ordered Mg0.8Zn0.2Se (R3m, #160)
functional: r2SCAN+rVV10
rms displacement along one axis at 298 K (Mg): 0.124 Å
rms displacement along one axis at 298 K (Zn): 0.123 Å
rms displacement along one axis at 298 K (Se): 0.113 Å

BaSb2S4 (P21/c)
functional: r2SCAN+rVV10
rms displacement along one axis at 298 K (Ba): 0.120 Å
rms displacement along one axis at 298 K (Sb): 0.118 Å
rms displacement along one axis at 298 K (S): 0.125 Å

Np(P2S6)2 (I4_1/a, #88)
functional: DFT (r2SCAN)
rms displacement along one axis at 298 K (Np): 0.122 Å
rms displacement along one axis at 298 K (P): 0.133 Å
rms displacement along one axis at 298 K (S): 0.160 Å

Fe10O11 (P-1, #2)
functional: r2SCAN+U
rms displacement along one axis at 298 K (Fe): 0.073 Å
rms displacement along one axis at 298 K (O): 0.077 Å

hexagonal LiI
functional: r2SCAN+rVV10
rms displacement along one axis at 298 K (Li): 0.214 Å
rms displacement along one axis at 298 K (I): 0.191 Å

Co3In2S2 (R-3m)
functional: DFT (r2SCAN)
rms displacement along one axis at 298 K (Co): 0.076 Å
rms displacement along one axis at 298 K (In): 0.105 Å
rms displacement along one axis at 298 K (S): 0.078 Å

Tl2Au2P2Se6 (C2/m, #12)
functional: r2SCAN+rVV10
rms displacement along one axis at 298 K (Tl): 0.205 Å
rms displacement along one axis at 298 K (Au): 0.154 Å
rms displacement along one axis at 298 K (P): 0.123 Å
rms displacement along one axis at 298 K (Se): 0.168 Å

K6Na2MnW6O24·12H2O (R-3m, #166)
functional: r2SCAN+U
rms displacement along one axis at 298 K (K): 0.143 Å
rms displacement along one axis at 298 K (Na): 0.142 Å
rms displacement along one axis at 298 K (Mn): 0.090 Å
rms displacement along one axis at 298 K (W): 0.102 Å
rms displacement along one axis at 298 K (O): 0.132 Å
rms displacement along one axis at 298 K (H): 0.191 Å

kappa-phase Zr9Mo4Fe
functional: DFT (r2SCAN)
rms displacement along one axis at 298 K (Zr): 0.084 Å
rms displacement along one axis at 298 K (Mo): 0.074 Å
rms displacement along one axis at 298 K (Fe): 0.088 Å

LiH3As2O7 (C2/m, #12)
functional: DFT (r2SCAN)
rms displacement along one axis at 298 K (Li): 0.129 Å
rms displacement along one axis at 298 K (H): 0.160 Å
rms displacement along one axis at 298 K (As): 0.086 Å
rms displacement along one axis at 298 K (O): 0.111 Å

Ca2NiPtO6 (P21/c)
functional: r2SCAN+U
rms displacement along one axis at 298 K (Ca): 0.087 Å
rms displacement along one axis at 298 K (Ni): 0.069 Å
rms displacement along one axis at 298 K (Pt): 0.061 Å
rms displacement along one axis at 298 K (O): 0.087 Å

CaLaFeTaO6 (Pc, #7)
functional: r2SCAN+U
rms displacement along one axis at 298 K (Ca): 0.090 Å
rms displacement along one axis at 298 K (La): 0.078 Å
rms displacement along one axis at 298 K (Fe): 0.072 Å
rms displacement along one axis at 298 K (Ta): 0.061 Å
rms displacement along one axis at 298 K (O): 0.087 Å

Ca3PCl3 (Pm-3m, #221)
functional: r2SCAN+rVV10
rms displacement along one axis at 298 K (Ca): 0.098 Å
rms displacement along one axis at 298 K (P): 0.083 Å
rms displacement along one axis at 298 K (Cl): 0.147 Å

Y3C4 (P4/mnc, #128)
functional: DFT (r2SCAN)
rms displacement along one axis at 298 K (Y): 0.067 Å
rms displacement along one axis at 298 K (C): 0.085 Å

Mg2TaMoO6 (R3, #146)
functional: r2SCAN+U
rms displacement along one axis at 298 K (Mg): 0.074 Å
rms displacement along one axis at 298 K (Ta): 0.054 Å
rms displacement along one axis at 298 K (Mo): 0.054 Å
rms displacement along one axis at 298 K (O): 0.073 Å

ScAlO3 perovskite (Pnma)
functional: DFT (r2SCAN)
rms displacement along one axis at 298 K (Sc): 0.062 Å
rms displacement along one axis at 298 K (Al): 0.055 Å
rms displacement along one axis at 298 K (O): 0.064 Å

TiMnPtAl (F-43m, #216)
functional: DFT (r2SCAN)
rms displacement along one axis at 298 K (Ti): 0.057 Å
rms displacement along one axis at 298 K (Mn): 0.057 Å
rms displacement along one axis at 298 K (Pt): 0.054 Å
rms displacement along one axis at 298 K (Al): 0.065 Å

LiPdIn2 (Fm-3m, #225)
functional: DFT (r2SCAN)
rms displacement along one axis at 298 K (Li): 0.147 Å
rms displacement along one axis at 298 K (Pd): 0.121 Å
rms displacement along one axis at 298 K (In): 0.102 Å

Sc3SnO (P4/mbm, #127)
functional: DFT (r2SCAN)
rms displacement along one axis at 298 K (Sc): 0.084 Å
rms displacement along one axis at 298 K (Sn): 0.088 Å
rms displacement along one axis at 298 K (O): 0.083 Å

AgCdInS3 (Cm, #8)
functional: r2SCAN+rVV10
rms displacement along one axis at 298 K (Ag): 0.203 Å
rms displacement along one axis at 298 K (Cd): 0.152 Å
rms displacement along one axis at 298 K (In): 0.131 Å
rms displacement along one axis at 298 K (S): 0.140 Å

SmRuSi (P4/nmm, #129)
functional: DFT (r2SCAN)
rms displacement along one axis at 298 K (Sm): 0.087 Å
rms displacement along one axis at 298 K (Ru): 0.075 Å
rms displacement along one axis at 298 K (Si): 0.081 Å

K6MnSe4 (P6_3mc, #186)
functional: r2SCAN+rVV10
rms displacement along one axis at 298 K (K): 0.160 Å
rms displacement along one axis at 298 K (Mn): 0.123 Å
rms displacement along one axis at 298 K (Se): 0.135 Å

Sm2MnTiO6 (P2_1/c, #14)
functional: r2SCAN+U
rms displacement along one axis at 298 K (Sm): 0.071 Å
rms displacement along one axis at 298 K (Mn): 0.072 Å
rms displacement along one axis at 298 K (Ti): 0.064 Å
rms displacement along one axis at 298 K (O): 0.081 Å

Ca2MgPtO6 (P21/c)
functional: DFT (r2SCAN)
rms displacement along one axis at 298 K (Ca): 0.086 Å
rms displacement along one axis at 298 K (Mg): 0.071 Å
rms displacement along one axis at 298 K (Pt): 0.055 Å
rms displacement along one axis at 298 K (O): 0.083 Å

CoPt8 (I4/mmm, #139)
functional: DFT (r2SCAN)
rms displacement along one axis at 298 K (Co): 0.077 Å
rms displacement along one axis at 298 K (Pt): 0.064 Å

alpha-B6O
functional: DFT (r2SCAN)
rms displacement along one axis at 298 K (B): 0.054 Å
rms displacement along one axis at 298 K (O): 0.055 Å

SrSnSiO5 (C2/c, #15)
functional: DFT (r2SCAN)
rms displacement along one axis at 298 K (Sr): 0.117 Å
rms displacement along one axis at 298 K (Sn): 0.062 Å
rms displacement along one axis at 298 K (Si): 0.064 Å
rms displacement along one axis at 298 K (O): 0.087 Å

ZrAu3 (Pmmn, #59)
functional: DFT (r2SCAN)
rms displacement along one axis at 298 K (Zr): 0.079 Å
rms displacement along one axis at 298 K (Au): 0.087 Å

CuScS2 (P3m1, #156)
functional: DFT (r2SCAN)
rms displacement along one axis at 298 K (Cu): 0.111 Å
rms displacement along one axis at 298 K (Sc): 0.088 Å
rms displacement along one axis at 298 K (S): 0.083 Å

FeTe (Cmme)
functional: r2SCAN+rVV10
rms displacement along one axis at 298 K (Fe): 0.112 Å
rms displacement along one axis at 298 K (Te): 0.112 Å

CoB (Pnma, #62)
functional: DFT (r2SCAN)
rms displacement along one axis at 298 K (Co): 0.054 Å
rms displacement along one axis at 298 K (B): 0.063 Å

Li2RuF6 (P4_2/mnm, #136)
functional: DFT (r2SCAN)
rms displacement along one axis at 298 K (Li): 0.124 Å
rms displacement along one axis at 298 K (Ru): 0.076 Å
rms displacement along one axis at 298 K (F): 0.109 Å